| formula | symmetry | functional | computed largest gap near E_F [eV] | computed HOMO-LUMO energy gap ΔE_HL [eV] |
|---|---|---|---|---|
| Hf3SSe5 | #156 | HSE06 hybrid DFT | 1.129 | 1.129 |